We ran HSE06 hybrid DFT on a V_N–2H complex near the Al2O3/Al0.25Ga0.75N(0001) interface (Ga-face Al0.25Ga0.75N(0001)/Al2O3, interface no. 1, 1.5 Å on the Al0.25Ga0.75N side) (remark: one site in one model; shallow levels aren't counted; the passivant doesn't stay bonded at the defect; the defect moves or rebonds away from this site; its depth differs with its charge) and found that its preferred charge state in the p-type limit (Fermi level at the Al0.25Ga0.75N VBM) is 5 e and its most stable defect charge when the Fermi energy is at the bottom of the Al0.25Ga0.75N conduction band is -1 e.
We ran r²SCAN+rVV10 with HSE06 band edges on Co on Sb's site in rhombohedral Sb2Te3 (R-3m) (remark: an unsure finite-size correction; a charge may not be stable; this method missed its lab check on levels) and found that its zero-phonon energy for electron capture at a centre of charge -1 is 0.26 eV, its structural relaxation energy after a defect of charge -1 captures an electron is 0.09 eV and its PL FWHM (300 K, electron capture, initial charge -1) is 0.16 eV.
When an O atom (neighbours Zn at 1.88 Å (which has 3 O), Zn at 2.05 Å (5 O), In at 2.07 Å (4 O); H at 2.26 Å; 2.26 Å from the defect) at an O vacancy with one H 3.8 Å away (charge -1; as H on metal; the missing O was bonded to 1 Ga and 2 Zn; the metals nearest to the vacant site are In at 1.6 Å, In at 1.8 Å, Zn at 1.9 Å, Zn at 3.5 Å and In at 3.6 Å) in amorphous In-Ga-Zn oxide (In:Ga:Zn = 5:1:3) is calculated with r²SCAN ΔSCF (remark: not checked against measurements; a learned potential made the glass; it may ionize in a larger cell; metals trap two of the electrons, and in HSE06 such forms are almost never as stable as charge +1; without the cell's charged background, about 0.2 eV higher per unit of positive charge), the oxygen 1s core-level binding energy minus its mean value in the film without defects is -1.43 eV.
When Au on Si's site near the interface of pseudomorphic Si0.75Ge0.25 on Si(001) (2.0 Å into the Si from interface 1, at a site bonded to 4 Si, Fermi level at the VBM of Si0.75Ge0.25, against fcc Au and Si) is calculated with HSE06 hybrid DFT (remark: one site in one model; a hybrid's energy for a metal is a doubtful reference; not checked against measurements), the formation energy for a defect charge of +2 is 2.28 eV, the formation energy for a defect charge of +1 is 1.93 eV, the formation energy for a defect charge of 0 is 1.98 eV, the formation energy for a defect charge of -1 is 2.34 eV and the formation energy for a defect charge of -2 is 3.25 eV.
We ran HSE06 ΔSCF on r²SCAN+rVV10 geometries on a C atom (bonded to 3 H and N; one of 8 alike) of intact adsorbed Sn(NMe2)4 on dried amorphous SiO2, with strained, exposed Si and 1.4 free OH per nm² (coverage 0.69 per nm²) (remark: its lab check passed, but had no case like this; one small patch, and a learned potential made the glass; the surface is metastable, as it has a lower form) and found that its C 1s BE (vs. E_vac of the adsorbate-free surface, one-point calibration to experiment) is 291.74 eV.
When a Ga atom (bonded to 4 O; 2.60 Å from the defect) at an O vacancy (charge +2; the missing O was bonded to 2 Ga and 2 Zn; nearest metals Zn at 2.1 Å, Ga at 2.5 Å, Ga at 2.6 Å, Ga at 2.6 Å and Zn at 2.7 Å) in amorphous Ga-Zn oxide (Ga:Zn = 1:2) is calculated with LAK on r²SCAN geometries (remark: such values missed their lab check; a learned potential made the glass), the ⁷¹Ga quadrupole coupling constant (C_Q) is 12.1 MHz.
We ran optB88-vdW on rev-vdW-DF2 geometries on an ordered monolayer of the amine C4H11N (R-NH2 → RNH2*, R = butyl) on bare GeO2(110) in the rutile structure (2.8 molecules/nm², 1 per cell) (remark: not checked against measurements; sensitive to the slab's thickness) and found that its energy of reaction per attached molecule starting from the unfunctionalised substrate and the gas (negative if downhill) is -2.29 eV.
When the aqueous equilibrium [As(C2O4)(OH)4]⁻ ⇌ [AsO2(C2O4)(OH)]²⁻ + H2O + H⁺ (ligand, in any protonation state: oxalate) is calculated with r²SCAN-D4/SMD//B3LYP-D4 with no outer waters and a literature proton hydration energy (remark: the same calculation in ωB97M-V/SMD missed its lab check; the method's mean absolute error on like measurements is 4.0 log units), the acid ionization constant (pK_a) at 25 °C is 11.9.